[r2SCAN+rVV10] As2Se3 (C2/m): calculated band gap = 0.76 eV; vs experiment: As2Se3 (phase not stated): optical gap = 1.78 eV (single crystal, 298 K, photon energy where absorption coefficient is 100 cm-1)